| compound | space group | system | functional | result |
|---|---|---|---|---|
| Al₃AgAs₂Te₂ | P-4m2 | biaxially strained by -1.6% in the (100) plane | r2SCAN+D3(BJ) | calculated smallest direct gap 1.072 eV |
| ZnAuZr₂ | I4/mmm | - | DFT (PBEsol) | calculated band gap 0.0 eV |
| Nb3MoS8 | R3m | +3% biaxial strain in the (0001) plane | LDA (VWN) | calculated band gap 0.0 eV |
| NbTiZnIn | P4mm | - | HISS | lowest optical phonon at the zone centre (negative if imaginary) 108.0 cm⁻¹ |